DFT results

* amorphous InGaZnO4 (cooled at 270 K/ps), In atom (with a share of the trapped electrons; neighbours O at 2.17, 2.24, 2.26, 2.26 and 2.49 Å; nearest metal In at 2.95 Å; 4.81 Å from the defect) at an O vacancy holding one H (charge -1; as H on metal; the missing O was bonded to 2 In and 1 Ga; nearest metals Ga at 1.6 Å, In at 2.1 Å, In at 2.7 Å, Ga at 3.5 Å and Ga at 3.6 Å): HSE06 on r²SCAN geometries (remark: such values missed their lab check, which had only other elements; a learned potential made the glass; it may ionize in a larger cell; metals trap two of the electrons, and in HSE06 such forms are almost never as stable as charge +1) quadrupole coupling C_Q of ¹¹⁵In 106 MHz, field-gradient asymmetry η 0.42